DFT results

r2SCAN+rVV10 predicts that the NiAl(110)/rock salt-structured ZrC(001) interface has an interfacial work of separation of 2.29 J m⁻², a min(W_sep, 2γ_metal) of 2.29 J m⁻², a contact angle of 81.6 ° and a film–substrate separation of 2.26 Å.
r2SCAN+rVV10 predicts that I-42d CuInSe2(110) on P42/mnm SnO2(100) has an interfacial work of separation of 0.507 J m⁻², a minimum distance across the interface d_min of 2.04 Å and an interfacial dipole of -1.10 eV.
r2SCAN+rVV10 predicts that NaYS2(0001) on Zn3Mo2O9(001) has an interfacial work of separation of 0.678 J m⁻², a minimum distance across the interface d_min of 2.20 Å and an interfacial dipole of -2.15 eV.
r2SCAN+rVV10 gives MgAu(110) on InF3(01-12), coincidence cell 2 (remark: this method failed a lab check: work of separation) an interfacial work of separation of 1.54 J m⁻².
r2SCAN+rVV10 predicts that P6/mmm ScB2(10-11) on Fm-3m CaO(100) (remark: this method failed a lab check: work of separation) has an interfacial work of separation of 0.735 J m⁻².
r2SCAN+rVV10 gives Nb21S8(110) on Ru(10-10) an interfacial work of separation of 5.05 J m⁻², a minimum distance across the interface d_min of 2.35 Å and a Φ(film) − Φ(substrate) of -1.33 eV.
r2SCAN+rVV10 gives MgCu2(111) on hexagonal CdSe(10-10) (remark: this method failed a lab check: work of separation) an interfacial work of separation of 1.25 J m⁻².
r2SCAN+rVV10 gives AlInAs2(001) [zincblende (100)] on ZnF2(100) an interfacial work of separation of 0.380 J m⁻², a minimum distance across the interface d_min of 2.35 Å and an interfacial dipole of -0.263 eV.
r2SCAN+rVV10 predicts that LiO(10-10) on Ge(110) has an interfacial work of separation of 0.192 J m⁻², a minimum distance across the interface d_min of 2.61 Å and an interfacial dipole of -1.31 eV.
r2SCAN+rVV10 gives the Sr(111)/anti-CdI2-structured Ta2C(01−11) interface an interfacial work of separation of 1.76 J m⁻², a min(W_sep, 2γ_metal) of 0.859 J m⁻², a contact angle of 0 ° and a film–substrate separation of 2.74 Å.
r2SCAN+rVV10 gives Mg(0001) on InGaSb2(100) [zincblende (110)] (remark: this method failed a lab check: work of separation) an interfacial work of separation of 0.928 J m⁻².
r2SCAN+rVV10 predicts that Na2PtO2(011) on RbErO2(0001) has an interfacial work of separation of 0.411 J m⁻², a minimum distance across the interface d_min of 2.87 Å and an interfacial dipole of 0.234 eV.
r2SCAN+rVV10 gives SnSe2(0001) on hexagonal MoS2(0001) an interfacial work of separation of 0.285 J m⁻², a minimum distance across the interface d_min of 3.48 Å and an interfacial dipole of -0.0834 eV.
r2SCAN+rVV10 gives MgO(100) on As2Te3(100) an interfacial work of separation of 0.224 J m⁻², a minimum distance across the interface d_min of 3.33 Å and an interfacial dipole of -0.199 eV.
r2SCAN+rVV10 predicts that CuGaS2(101) on SrTiO3(110) has an interfacial work of separation of 0.594 J m⁻², a minimum distance across the interface d_min of 1.84 Å and an interfacial dipole of 0.866 eV.
r2SCAN+rVV10 predicts that hexagonal Co(0001) on CaO2H2(0001) (remark: this method failed a lab check: work of separation) has an interfacial work of separation of 0.415 J m⁻².